Calculations on Sr₂Al₃O₆F (No. 2) with r2SCAN yield an average Sr Bader charge of 1.67 e, an average Al Bader charge of 2.56 e, an average O Bader charge of -1.69 e and an average F Bader charge of -0.86 e.
Calculations on CoNi₃Si₄ (No. 11) with r2SCAN yield an average Co Bader charge of -0.58 e, an average Ni Bader charge of -0.51 e and an average Si Bader charge of 0.53 e.
Calculations on TeSe (Cmcm) with r2SCAN+rVV10 yield an average Te Bader charge of 0.30 e and an average Se Bader charge of -0.30 e.
Calculations on Li₄NiCo₃(PO₄)₄ (No. 6) with r2SCAN+U yield an average Li Bader charge of 0.91 e, an average Ni Bader charge of 1.42 e, an average Co Bader charge of 1.48 e, an average P Bader charge of 3.86 e and an average O Bader charge of -1.56 e.
Calculations on Rb₂MgGeCl₆ (No. 225) with r2SCAN+rVV10 yield an average Rb Bader charge of 0.89 e, an average Mg Bader charge of 1.74 e, an average Ge Bader charge of 1.23 e and an average Cl Bader charge of -0.79 e.
With r2SCAN, we obtain for Ni₃In (No. 59) an average Ni Bader charge of -0.17 e and an average In Bader charge of 0.51 e.
With r2SCAN, we obtain for YAu₅ (No. 8) an average Y Bader charge of 1.90 e and an average Au Bader charge of -0.38 e.
With r2SCAN, we obtain for Cu3Ag (R-3m) an average Cu Bader charge of 0.02 e and an average Ag Bader charge of -0.07 e.
With r2SCAN, we obtain for Sr₃Ag₂In₇ (No. 166) an average Sr Bader charge of 1.32 e, an average Ag Bader charge of -0.53 e and an average In Bader charge of -0.42 e.
With r2SCAN, we obtain for YScGeSe (No. 160) an average Y Bader charge of 1.75 e, an average Sc Bader charge of 1.63 e, an average Ge Bader charge of -1.95 e and an average Se Bader charge of -1.44 e.
Calculations on Ce₃Ga (No. 221) with r2SCAN yield an average Ce Bader charge of 0.50 e and an average Ga Bader charge of -1.49 e.
Calculations on La₂Rh₂AuSi₃ (No. 38) with r2SCAN yield an average La Bader charge of 1.59 e, an average Rh Bader charge of -0.94 e, an average Au Bader charge of -1.31 e and an average Si Bader charge of 0.01 e.
Calculations on HfZr₅Rh₆ (No. 12) with r2SCAN yield an average Hf Bader charge of 1.64 e, an average Zr Bader charge of 1.61 e and an average Rh Bader charge of -1.62 e.
With r2SCAN, we obtain for SmCoGa5 (P4/mmm) an average Sm Bader charge of 1.28 e, an average Co Bader charge of -0.55 e and an average Ga Bader charge of -0.15 e.
With r2SCAN, we obtain for ErCr₆Ge₆ (No. 38) an average Er Bader charge of 1.57 e, an average Cr Bader charge of 0.50 e and an average Ge Bader charge of -0.76 e.
Calculations on Ti₂NbCu₂Zn₅ (No. 127) with r2SCAN yield an average Ti Bader charge of 1.30 e, an average Nb Bader charge of 0.53 e, an average Cu Bader charge of -0.73 e and an average Zn Bader charge of -0.33 e.
With r2SCAN, we obtain for RbBa2P5O15 (Pc) an average Rb Bader charge of 0.91 e, an average Ba Bader charge of 1.73 e, an average P Bader charge of 3.86 e and an average O Bader charge of -1.58 e.
With r2SCAN+rVV10, we obtain for C₂HAgN₄O₂ (No. 14) an average Ag Bader charge of 0.67 e, an average C Bader charge of 1.25 e, an average O Bader charge of -0.49 e, an average N Bader charge of -0.59 e and an average H Bader charge of 0.19 e.
Calculations on Pt₂CdGe (No. 59) with r2SCAN yield an average Pt Bader charge of -0.67 e, an average Cd Bader charge of 0.56 e and an average Ge Bader charge of 0.79 e.
With r2SCAN, we obtain for Gd₂Ni₁₂P₇ (No. 174) an average Gd Bader charge of 1.57 e, an average Ni Bader charge of 0.11 e and an average P Bader charge of -0.63 e.
Calculations on Ca7Pt2Au2 (Imm2) with r2SCAN yield an average Ca Bader charge of 1.30 e, an average Pt Bader charge of -2.56 e and an average Au Bader charge of -1.98 e.
With r2SCAN, we obtain for Al₃C (No. 166) an average Al Bader charge of 1.08 e and an average C Bader charge of -3.23 e.
With r2SCAN, we obtain for YScNiRu (No. 216) an average Y Bader charge of 1.50 e, an average Sc Bader charge of 1.49 e, an average Ni Bader charge of -1.14 e and an average Ru Bader charge of -1.85 e.
Calculations on CaNi₅Si₃ (No. 63) with r2SCAN yield an average Ca Bader charge of 1.43 e, an average Ni Bader charge of -0.43 e and an average Si Bader charge of 0.25 e.
With r2SCAN, we obtain for HfRhAu (No. 129) an average Hf Bader charge of 1.76 e, an average Rh Bader charge of -1.00 e and an average Au Bader charge of -0.77 e.
Calculations on Pd2Pt5Cu (I4/mmm) with r2SCAN yield an average Pd Bader charge of 0.11 e, an average Pt Bader charge of -0.14 e and an average Cu Bader charge of 0.50 e.
Calculations on MgRuIrSb (No. 216) with r2SCAN yield an average Mg Bader charge of 1.63 e, an average Ru Bader charge of -0.72 e, an average Ir Bader charge of -1.43 e and an average Sb Bader charge of 0.53 e.
With r2SCAN+rVV10, we obtain for BaBiS3 (P212121) an average Ba Bader charge of 1.49 e, an average Bi Bader charge of 1.29 e and an average S Bader charge of -0.93 e.
Calculations on PrCo₄B₄ (No. 86) with r2SCAN yield an average Pr Bader charge of 1.64 e, an average Co Bader charge of 0.00 e and an average B Bader charge of -0.41 e.
Calculations on LiMo₆Cl₁₃ (No. 2) with r2SCAN+U yield an average Li Bader charge of 0.91 e, an average Mo Bader charge of 1.13 e and an average Cl Bader charge of -0.59 e.
With r2SCAN, we obtain for Ni₄Rh₃ (No. 139) an average Ni Bader charge of 0.09 e and an average Rh Bader charge of -0.12 e.
Calculations on YZrPd₆ (No. 123) with r2SCAN yield an average Y Bader charge of 1.72 e, an average Zr Bader charge of 1.81 e and an average Pd Bader charge of -0.59 e.